Calculated properties

HSEsol+SOC gives AgSbTe [C2/m] (remark: doubtful: this method may have relaxed the cell to another structure than the given one) a theoretical band gap of 0.00 eV. r²SCAN gives HgPb2Sr4 [R-3m, No. 166] a lattice constant a of 5.717 Å, a lattice constant c of 27.99 Å, a density of 6.070 g/cm³, a mean distance to the nearest neighbour of 3.475 Å and a shortest distance between two atoms of 3.465 Å.